Computed values

r2SCAN+rVV10 predicts that (2,4-dimethylpentadienyl)(ethylcyclopentadienyl)ruthenium adsorbed on amorphous Al2O3 with 7.2 OH per nm² (adsorbed as the whole molecule, 0.90 per square nanometre) (remark: one small patch, and a learned potential made the glass; the surface is metastable, as it has a lower form) has a deformation energy of the surface of 0.05 eV, a deformation energy of the adsorbate of 0.05 eV, an interaction energy of the deformed adsorbate and surface of -1.37 eV and a nonlocal dispersion term of the adsorption energy of -0.66 eV. B2GP-PLYP-D3(BJ)//ωB97X-D3(BJ) predicts that the gas-phase DI channel e⁻ + ReOCl2 → 2e⁻ + ReCl2⁺ + O (remark: not checked against measurements) has a thermochemical threshold energy at 0 K of 15.63 eV. r2SCAN predicts that slip by 1/2[1-11] on the (110) plane in MoSi2 in I4/mmm (interlayer distance across the slip plane: 2.26 Å) (remark: not checked against measurements) has a unstable stacking fault energy (relaxed only along the normal) of 2538 mJ/m², a fraction of the slip at the energy's maximum (relaxed only along the normal) of 0.27 and a greatest restoring stress (relaxed only along the normal) of 32.45 GPa. RPBE//rev-vdW-DF2 gives loss of one F atom from adsorbed SiF4 to the surface, forming SiF3* and F*, on Si-terminated CoSi2(111) an activation barrier from the adsorbed reactant of 1.34 eV and an energy of the transition state relative to the gas-phase reactant of 1.42 eV. r2SCAN+rVV10 gives antipolar orthorhombic (Pbca) ZrO2 with Ce on 6.25% of the cation sites (clamped to the polar phase's (111) plane at +3% biaxial strain, in its own lowest orientation, one quasi-random Zr30Ce2O64 cell) a mean Bader charge of Ce of 2.42 e, a mean Bader charge of Zr of 2.69 e and a mean Bader charge of O of -1.34 e. r2SCAN+rVV10 predicts that a hydroxylated bixbyite In2O3(111) slab with 3.4 OH_br per nm² plus 3.4 adsorbed HCl per nm² (periodic surface cell, 1.78 nm² in area) (remark: a rebuilt layer, which a real surface needn't reach) has a number of broken back bonds in the cell of 4. PBEsol predicts that migration of the Ni interstitial in monoclinic Ga2O3 (path: the lowest for long-range travel along one line, charge +1) (remark: a rival form or path lies close; the supercell may bias an open shell's anisotropy; not checked against measurements) has a lowest principal value of the saddle's elastic dipole less the ground state's orientation average (positive if it expands the crystal) of -4.3 eV, a middle principal value of the saddle's elastic dipole less the ground state's orientation average (positive if it expands the crystal) of -0.7 eV and a highest principal value of the saddle's elastic dipole less the ground state's orientation average (positive if it expands the crystal) of 3.3 eV. a collision-limit estimate on PBE0-D3(BJ) predicts that the gas-phase reaction GaH3(NH3) → GaH3 + NH3 (remark: not checked against measurements) has a log10 of an upper bound on the high-pressure rate constant in s⁻¹ (200 °C) of 7.2, a log10 of an upper bound on the high-pressure rate constant in s⁻¹ (300 °C) of 8.8 and a log10 of an upper bound on the high-pressure rate constant in s⁻¹ (400 °C) of 9.9. r2SCAN+rVV10 predicts that B-doped polar orthorhombic ZrO2 (Pca2₁) with B on 6.25% of cation sites and charge-compensating vacancies on 1.56% of O sites (stress-free, Zr30B2O63 SQS supercell, one configuration) has a volume per cation site of 33.80 Å³ and a mean polar displacement of the anions from their fluorite sites of 0.249 Å. transition-state theory on RPBE with PBEsol's prefactor gives a single Cu adatom on Hf(0001) (remark: the same calculation in r2SCAN+rVV10 missed its lab check on barriers; the slab's magnetism may be an artefact; only a scale, as the barrier is under 3 kT) a rate per path of hopping in the easiest direction (250 °C) of 1.3e+11 s⁻¹ and a rate per path of hopping in the easiest direction (400 °C) of 2.4e+11 s⁻¹. r2SCAN+rVV10 gives Mg-doped polar orthorhombic ZrO2 (Pca2₁) with Mg on 6.25% of cation sites and charge-compensating vacancies on 3.12% of O sites ((001) thin film under +2% biaxial strain, one quasirandom Zr30Mg2O62 supercell) a volume per cation site of 34.79 Å³, a mean polar displacement of the anions from their fluorite sites of 0.216 Å and a mean in-plane stress (positive if tensile) of 7.4 GPa. rev-vdW-DF2 predicts that the surface reaction TiCl4* + AlI2* ⟶ AlClI2* + TiCl3* on the Al-terminated Al3Ti(110) slab (remark: this method missed its lab check; the saddle has no imaginary mode on a rigid slab; the program warned about an electronic state) has an activation barrier from the separately adsorbed reactants of 0.45 eV. B3LYP-D4/C-PCM with 12 explicit outer waters gives the [FeCl3(H2O)3]⁻ anion in water (OC-6 geometry, quintet) a mean bond length from Fe to Cl of 2.577 Å, a mean bond length from Fe to water of 2.161 Å, a number of hydrogen bonds donated to the outer waters of 6 and a number of hydrogen bonds accepted from the outer waters of 9. r2SCAN+rVV10 predicts that the reaction Si-O + H2O → Si-OH + H-O of one molecule with one Si-O bond in non-crystalline Hf2Si2O5N2 (one 1.62 Å bond screened for low saddle-point and product energies, nearest neighbours 3 O plus 1 N for the attacked Si and 2 Si for the leaving O, whose bond angle is 132°) (remark: barely checked against measurements; a learned potential made the glass; other bonds change too; probably about 0.2 eV too low, to judge by coupled cluster on molecules; the search is unsure in glasses with a metal; includes the molecule's move from another atom, where it may react more easily) has an activation barrier (from the molecule's lowest state beside the bond) of 1.70 eV. r2SCAN gives a Zn atom (bonded to 4 O; 2.26 Å from the defect) at interstitial H (charge +1; as a hydroxyl; nearest metals Zn at 2.3 Å, Ga at 2.4 Å, Zn at 2.4 Å, In at 2.6 Å and Zn at 2.7 Å) in non-crystalline InGaZnO4 formed by cooling at 3 kelvin per picosecond (remark: not checked against measurements; a learned potential made the glass; without the cell's charged background, about 0.2 eV higher per unit of positive charge; with the core hole its sign may differ) an initial-state Zn 1s binding-energy shift (relative to its element's mean in the defect-free film) of -0.47 eV and an initial-state Zn 1s binding-energy shift (relative to the same atom without the defect) of 0.13 eV. r2SCAN+rVV10 gives a slab model of the orthorhombic Pca21 HfO2 (011) surface (free-standing, 8 cation layers) (polar axis ∥ c, H2O adsorbed on both sides (4 per side per 37 Å² cell), the positive side losing 1 H⁺ per cell to the negative side) (remark: not checked against measurements) a surface energy (mean of both faces, relative to the crystal and free H2O at 0 K) of -0.45 J/m2, an energy relative to the bulk monoclinic (P21/c) phase and free H2O at 0 K of -85.0 meV per cation and an energy of the crystal that it was cut from relative to the bulk monoclinic (P21/c) phase of 44.8 meV per cation. transition-state theory on optB88-vdW//r2SCAN+rVV10 gives the reaction O-H* + Ru(tmm)(CO)3 → O-Ru(CO)3(tmm·H)* (Ru(tmm)(CO)3 = tricarbonyl(trimethylenemethane)ruthenium) at a full inhibitor layer of trimethoxy(propyl)silane (bound by Si(nPr)(OMe)3 + H* → SiC5H13O2* + CH4O; 2.0 per nm²), less one molecule per cell, on amorphous WO3 with 4.1 OH per nm² (a model of tungsten's native oxide) (1.46 nm² cell, gas at 10 Pa) (remark: not checked against measurements; an unconfirmed saddle; one patch of a glass that a learned potential made; with estimated vibrations) a Arrhenius activation energy of the reaction from the adsorbed state (250 °C) of 0.89 eV, a log10 of the rate constant of the reaction from the adsorbed state in s⁻¹ (250 °C) of 4.1, a log10 of the reverse rate constant in s⁻¹ (250 °C) of 7.5 and a log10 of the forward rate per site in s⁻¹, ignoring the reverse reaction (250 °C) of -0.2. LDA predicts that hexagonal wurtzite AlN with a cation-site Zn fraction of 4.17% and an anion-site O fraction of 4.17% (0 GPa, Al46Zn2N46O2 quasirandom supercell, single configuration, one polar domain) (remark: not checked against measurements) has an elastic constant C11 of 383 GPa, an elastic constant C12 of 141 GPa, an elastic constant C13 of 112 GPa, an elastic constant C33 of 365 GPa and an elastic constant C44 of 111 GPa. transition-state theory on optB88-vdW//r2SCAN+rVV10 gives the reaction SiMe3(NMe2) → C5H14NSi* + H* (by C-H scission; SiMe3(NMe2) = (dimethylamino)trimethylsilane) on bare WC(0001), ending in W (0.88 nm² cell, gas at 10 Pa) (remark: r2SCAN+rVV10 missed its lab check on sticking probabilities; a lower, reacted state exists) a log10 of the net rate per site in s⁻¹, ignoring competing reactions (150 °C) of 4.4, a log10 of the net rate per site in s⁻¹, ignoring competing reactions (250 °C) of 4.3, a log10 of the net rate per site in s⁻¹, ignoring competing reactions (350 °C) of 3.7 and a log10 of the net rate per site in s⁻¹, ignoring competing reactions (450 °C) of 2.9. unimolecular rate theory on r2SCAN-D4//PBE0-D3(BJ) gives gaseous CH3CHNH (10 Pa in 100 Pa of N2) (remark: the same calculation in ωB97M-V missed its lab check on main-group rates; faster routes may be missing) a log10 of an upper bound on the total one-step unimolecular decomposition rate in s⁻¹ (100 °C) of -33.0, a log10 of an upper bound on the total one-step unimolecular decomposition rate in s⁻¹ (200 °C) of -22.5, a log10 of an upper bound on the total one-step unimolecular decomposition rate in s⁻¹ (300 °C) of -15.6, a log10 of an upper bound on the total one-step unimolecular decomposition rate in s⁻¹ (400 °C) of -10.9 and a temperature at which an upper bound on the total one-step unimolecular decomposition rate reaches 0.01 s⁻¹ of 750 °C. PBEsol gives the band of the bend of OH bonded to Si (mixed with the motion of the slab's own bonds; Si-O stretch of OH bonded to Si; 2 modes per cell) at the reacting site before the step O-H* + Hf(NEtMe)4 → O-Hf(NEtMe)3* + HNEtMe on α-cristobalite SiO2(101) with 4.9 single silanols per nm² (1.6 nm² cell) (remark: not checked against measurements; rough, from few k-points) an infrared intensity (per cell, summed over both in-plane directions) of 110 km/mol. LDA on r2SCAN+rVV10 geometries predicts that a freestanding (101)-oriented tetragonal HfO2 (P42/nmc) thin film with a thickness of 6 cation layers (indices referred to a 3.6 × 3.6 × 5.2 Å cell, clean surfaces, 2 La substituting for Hf and 1 O vacancy per 45 Å² surface cell, dopants in the top cation layer) (remark: the same calculation in r2SCAN+rVV10 missed its lab check; the doped film is only metastable; includes the doped film's leaving its phase with the dopants in the middle) has a segregation energy from the film's middle (negative if favorable) of -0.717 eV per La. r2SCAN with HSE06 band edges predicts that a Cr substitutional on Al (CrAl) in w-AlN (remark: less sure for a partly filled d or f shell; the host's gap may be too narrow; this method missed its lab check) has a transition level above valence band (+2/+1) of 0.63 eV, a transition level below conduction band (+2/+1) of 4.97 eV, a transition level above valence band (+1/0) of 2.87 eV, a transition level below conduction band (+1/0) of 2.72 eV, a transition level above valence band (0/-1) of 3.91 eV and a transition level below conduction band (0/-1) of 1.68 eV. ωB97M-V//ωB97X-D3(BJ) gives the OsF4 + O⁺ + 2e⁻ channel in the electron ionization of gas-phase OsOF4 (remark: not checked against measurements; a ground state's spin is unsure) a thermochemical threshold energy at 0 K of 18.35 eV. DD-RSH-CAM gives P on Ti's site in rutile TiO2 in P42/mnm (remark: this method missed its lab check) a transition level above valence band (+1/0) of 3.15 eV and a transition level below conduction band (+1/0) of 0.93 eV. PBE0-D3(BJ)//ωB97X-D3(BJ) predicts that the reactant complex of the gas-phase ligand exchange Al(CH3CH(CH3)O)(CH3)2 + Zn(C2H5)2 → Al(C2H5)(CH3)2 + Zn(CH3CH(CH3)O)(C2H5) (singlet state) (remark: not checked against measurements) has an enthalpy at 298 K relative to the separated reactants of -50.0 kJ/mol. ωB97M-V//ωB97X-D3(BJ) predicts that the OsH2 + H⁺ + 2e⁻ channel in the electron ionization of gas-phase OsH3 (remark: not checked against measurements) has a thermochemical threshold energy at 0 K of 16.42 eV. B2GP-PLYP-D3(BJ)//ωB97X-D3(BJ) predicts that the gas-phase dissociative ionization e⁻ + NbEtF4 → NbEtF3⁺ + F + 2 e⁻ (remark: not checked against measurements) has a thermochemical threshold energy at 0 K of 12.66 eV. transition-state theory on optB88-vdW//r2SCAN+rVV10 (no better than guessing on published processes) predicts that the initial uptake of B2H6 with no inhibitor on Si(110), with one H on each top Si atom versus amorphous SiO2 with 4.1 OH per nm² (precursor at 10 Pa) (remark: r2SCAN+rVV10 missed its lab check on sticking probabilities; first steps on ideal surfaces, not a film's selectivity; one patch of a glass that a learned potential made; the slab has a lower form; this approach missed its lab check on selectivity; uptake on H-terminated Si(110) may be too low) has a log10 of the uptake rate on H-terminated Si(110) over that on SiO2 (400 °C) of -6.8, a log10 of the uptake rate on H-terminated Si(110) over that on SiO2 (500 °C) of -5.8 and a log10 of the uptake rate on H-terminated Si(110) over that on SiO2 (600 °C) of -5.1. ωB97M-V//r2SCAN+rVV10 predicts that the reaction N-H* + Ru(tmm)(CO)3 → N-Ru(CO)3(tmm·H)* (Ru(tmm)(CO)3 = tricarbonyl(trimethylenemethane)ruthenium) on NH2/OH/NH-terminated amorphous Si2N2O (1.7, 3.4 and 3.4 groups/nm², respectively) (1.18 nm² of surface per supercell) (remark: not checked against measurements; its edge-sharing tetrahedra may be unusually reactive; one patch of a glass that a learned potential made; the slab has a lower form) has a reaction energy (from the separated reactants to the adsorbed products) of 0.11 eV. ωB97M-V/SMD//B3LYP-D4 gives the intermediate in the aqueous oxidation of the Ge-Sn bond of Ge(OH)3-SnH3 (a cluster model of GeSn) by HO2⁻ (3 further explicit waters, etchant at 1 mol/L, multistep oxidation; at this point: adduct) a Ge-Sn Wiberg bond order (bond to the leaving group) of 0.85, an intrinsic atomic orbital charge on the central Ge of 1.26 e and an intrinsic atomic orbital charge on the leaving Sn of 0.49 e. RPBE//r2SCAN+rVV10 predicts that the reaction 1/2 Br2(g) → Br(surface) on initially clean Mo(110) after adsorption of 1.2 Br atoms per nm² (periodic surface cell, 0.84 nm² in area) (remark: r2SCAN+rVV10 missed its lab check) has a mean reaction energy (from zero up to this coverage) of -2.33 eV.